First-principles data

With r²SCAN+U, we obtain for NaCoCrF6 (P-31c) a minimum Cr–F interatomic distance of 1.92 Å, a minimum Co–F interatomic distance of 2.05 Å and a minimum Na–F interatomic distance of 2.31 Å. Calculations on Pt6CuZn5 (Immm) with r2SCAN meta-GGA yield a minimum Pt–Zn interatomic distance of 2.63 Å and a minimum Pt–Cu interatomic distance of 2.66 Å.